## LiVBr4 [P2/m], spins parallel
rVV10 results
net magnetic moment: 0.33 μB/atom

## Ti₂I₅Br [Amm2]
HSE06+D3 results
calculated smallest direct gap: 1.514 eV

## Sc₅Ag₄In [P4/mmm], +0.75% biaxial strain in the (001) plane
vdW-DF3-opt1 results
density of states within about 0.2 eV of the Fermi level: 0.847 states/eV per atom
energy relative to the unstrained cell: 0.619 meV/atom
mean in-plane stress, positive in tension: 0.750 GPa

## ScIn₂S₄ [Imma]
SOGGA results
density of states within about 0.4 eV of the Fermi level: 0.402 states/eV per atom

## ReIr8 [I4/mmm]
DFT (PBEsol) results
bulk modulus: 388 GPa

## NpSbTe [P4/nmm]
DFT (r2SCAN) results
volume: 29.2 Å³/atom

## Li2ReI6 [P-31m]
r2SCAN+rVV10 results
remark: not the ground state; doubtful
mean electron effective mass: 1.10 m_e

## AlCrNi₂C [P4/mmm]
hybrid DFT (HSE06) results
volume: 11.0 Å³/atom

## lapieite (CuNiSbS₃), -0.5% biaxial strain in the (001) plane
DFT (PBEsol) results
calculated band gap: 0.24 eV

## Ag₂ZrCl₆ [R3̄]
DFT (LDA) results
remark: without LO-TO splitting
highest zone-center phonon frequency: 334 cm-1

## Hg2Zn3S5 [R3m]
DFT (LDA) results
remark: doubtful: it includes the strain energy of another functional's geometry
formation energy: -0.70 eV/atom

## Cs₄KCuO₂S [P4/mmm]
SevenNet-l3i5 (machine-learned potential) results
volume: 34.9 Å³/atom